compound, functional, remark, average DOS within approximately ±0.2 eV of the Fermi level [states/eV per atom]
simple cubic elemental antimony, LDA, doubtful, 0.490